{"compound": "B10 Ca2 Ni1", "space_group": "Pbam, no. 55", "method": "DFT-r2SCAN", "C44 [GPa]": 87.8, "C55 [GPa]": 89.2, "C66 [GPa]": 201}